Calculated properties

Formula; Space group; Case; Method; Remark; Result
Ti-substituted wurtzite Al0.67Sc0.33N (cation-site fraction 6.25%) with compensating cation vacancies (cation-site fraction 2.08%); -; stress-free, one quasi-random Al28Sc16Ti3N48 cell; LDA; the same calculation in r2SCAN+rVV10 missed its lab check; electromechanical coupling coefficient k_t² 36.6 %
B-Ta2O5; C2/c; Gd atom occupying a Ta lattice site (Gd_Ta); HSE06; -; "shortest Gd–O bond length, q = 0 2.11 Å; off-center displacement of Gd (charge state 0) 0.40 Å; shortest Gd–O bond length, q = -2 2.13 Å; off-center displacement of Gd (charge state -2) 0.14 Å"
BPSG (Si28B6P4O75 model, Si:B:P = 14:3:2); -; reaction P-O + H2 → P-H + H-O of one molecule with one P-O bond, at one 1.58 Å bond picked for a low transition state, with the attacked P bonded to 4 O, and the leaving O to 1 P and 1 Si at an angle of 122° to the bond; rev-vdW-DF2 on r2SCAN+rVV10 geometries; "not checked against measurements; the glass is a bond-switching model"; initial-state energy (molecule next to the bond) referenced to the free gas and the bare glass -0.04 eV
pseudomorphic Pd/Pt(111); -; 2 monolayers; r2SCAN+rVV10; the slab's magnetism may be an artefact; "Φ 5.23 eV; shortest distance between the first layer and substrate Pt atoms 2.75 Å; Bader atomic charge averaged over the first layer 0.08 e; unsigned Hirshfeld spin moment per atom in the outermost layer 0.35 Bohr magnetons; ε_d − E_F (top layer) -1.85 eV"
Ir(111) carrying one adatom; -; reaction Ir(HCOO)3* → Ir(HCOO)3(g) at the added Ir atom (originally bonded to 3 Ir), 1.59 nm² cell; RPBE//r2SCAN+rVV10; "not checked against measurements; a state may be metastable"; energy change on desorption of the etch product 2.22 eV
c-[C(CH2CH3)(O)CHCHCHCH]* → CH3CH2C(O)CHCHCHCH* on Rh(111); -; -; optB88-vdW//rev-vdW-DF2; not checked against measurements; ΔE of reaction with adsorbates at infinite separation -0.40 eV
the gas-phase dissociative ionization e⁻ + Cu(acac)(OH2) → Cu(OH2)⁺ + acac + 2 e⁻; -; acac: acetylacetonato; r2SCAN-D4//ωB97X-D3(BJ); not checked against measurements; 0 K thermochemical limit for the reaction 10.52 eV
rutile TiO2; -; (100) film at +3% biaxial strain, space group Pnn2, the ideal rutile cell's axes; r2SCAN+rVV10; "not checked against measurements; undoped rutile TiO2 comes out much too soft"; "average polar displacement of Ti along a 0.000 Å; average polar shift of Ti in the b direction 0.000 Å; mean polar off-centring of titanium along the c axis 0.126 Å"
H2O on OCH3-functionalized α-cristobalite SiO2(101) (4.9 OCH3 per nm²); -; coverage 0.61 per nm², intact; RPA@PBEsol//r2SCAN+rVV10; "not checked against measurements; at best metastable, as a reacted form is lower in r2SCAN+rVV10"; adsorption energy (negative if bound) -0.35 eV
reaction Ru(EtCp)(dmpd)* → Ru(dmpd)* + (EtCp)* on Ru(0001) precovered with 3.8 NH per nm²; -; 1.59 nm² cell, dmpd: 2,4-dimethylpentadienyl; rev-vdW-DF2; the saddle is mainly another motion than the bond's breaking; "d(Ru–C) at the transition state for the bond being cleaved 2.13 Å; magnitude of the imaginary frequency at the transition state in the rigid-slab approximation 48 1/cm; net QTAIM charge on the adsorbate in the transition state -0.28 e; ZPE(TS) − ZPE(reactant state) -0.11 eV"
SiH4 adsorbed on fluorinated monoclinic ZrO2(001), with 7.5 bridging F per nm²; -; coverage 0.93 per nm², intact; r2SCAN+rVV10; -; "d_min(H_ads-Zr_surf) 2.35 Å; largest Si-H bond length change, adsorbed minus free molecule 0.011 Å"
Hf0.5Zr0.5O2 (polar orthorhombic Pca2₁) doped with Mg on 3.12% of the cation sublattice and charge-balanced by vacancies on 1.56% of O sites; -; clamped to the polar phase's (001) plane at 0% biaxial strain, in its own lowest orientation, one quasi-random Zr16Hf15MgO63 cell; LDA; not checked against measurements; relative energy (polar Pca2_1 film = 0) 0.0 meV per formula unit
clean Si-Co-Si trilayer-terminated CoSi2(111); -; "C atom (in C2H8NSi; bonded to 3 H and N; one of 2 alike) of reacted SiH3(NMe2) (split into C2H8NSi (on Co and Si) and H (on Co and Si)), coverage 0.91 per nm²"; PBEsol ΔSCF on r2SCAN+rVV10 geometries; "its lab check passed, but had no case like this; other products may be lower"; Fermi-referenced C 1s XPS binding energy calibrated to a single measured peak 285.59 eV
gas-phase oxidative addition of NH3 to Ir(Me-amd)(CO) to give IrH(Me-amd)(NH2)(CO); -; Me-amd: N,N'-dimethylacetamidinate; transition-state theory with Eckart tunneling on ωB97M-V//ωB97X-D3(BJ); "this method missed its lab check on rates; overstated, as the saddle lies below the reactants; may be far slower at low pressure"; "log10 of the high-pressure-limit rate constant (cm³ molecule⁻¹ s⁻¹) at 100 °C -9.3; log10 of the high-pressure-limit rate constant (cm³ molecule⁻¹ s⁻¹) at 200 °C -9.5; log10 of the high-pressure-limit rate constant (cm³ molecule⁻¹ s⁻¹) at 300 °C -10.0; log10 of the high-pressure-limit rate constant (cm³ molecule⁻¹ s⁻¹) at 400 °C -10.4"
β-Si3N4; -; As atom occupying a Si lattice site (As_Si), net spin 1 μB at charge 0 and 0 μB at charge -1, in a metastable form at charge -1; HSE06; "one charge is never the lowest (negative U); one vibration describes it poorly; such barriers missed their lab check, and real ones can be far lower"; "E_b,n (classical, CC diagram, q = 0 before capture) 0.78 eV; Marcus barrier for conduction-band electron capture by the 0 charge state 0.17 eV; Marcus barrier for hole capture in charge state -1 0.78 eV"
nitrogen incorporated in place of oxygen in an amorphous InGaZnO4 network quenched at 3 kelvin per picosecond; -; at an O site originally bonded to Zn at 1.96 Å, Ga at 2.02 Å, In at 2.19 Å, In at 2.26 Å; HSE06; "a learned potential made the glass; not checked against measurements, and a related check on crystals missed; the RPA puts such levels lower in energy; one site in one model"; (1-/1+) CTL below the CBM 0.93 eV